r²SCAN shifted to the HSE06 gap run on thermessaite (K2Al(SO4)F3) finished: long-wavelength refractive index = 1.47, ε_inf = 2.18, refractive index at 589 nm = 1.48, optical anisotropy Δn in the long-wavelength limit = 0.009, birefringence at 589 nm = 0.010, Abbe number = 100 [expt.: K2Al(SO4)F3 (phase not stated): refractive index 1.445 (at 589 nm, only one index listed)]